When BaZrO3 perovskite with 1 Zr on Ba sites and 1 barium vacancy per 8 f.u. (most stable arrangement identified, unstressed, Pmm2 (No. 25)) is calculated with r²SCAN+rVV10 (remark: not checked against measurements), the mean distance between barium and its coordinating neighbours is 2.858 angstrom, the minimum Ba bond distance d_min is 2.641 angstrom, the effective coordination number of Ba is 10.3, the max. Ba displacement from ideal site is 0.34 angstrom, the mean distance between zirconium and its coordinating neighbours is 2.115 angstrom and the minimum Zr bond distance d_min is 2.037 angstrom.